Mg2CaAsP (space group Cmmm) was studied in TPSS (remark: doubtful), where its hole effective mass (harmonic mean over directions) equals 0.420 m0. Al3CuRu2 (space group P4/nmm) was studied in DFT (PBEsol), where its bulk modulus K equals 188 GPa. Within r2SCAN meta-GGA, GaHf4C3 (space group P63/mmc) is found to have an a of 3.295 Å and a c-axis lattice parameter of 24.48 Å. Within HSE03, the HgNa2K2As2(0001) surface (space group R-3m) (9.4 Å film) is found to have an ionisation energy of 2.3 eV.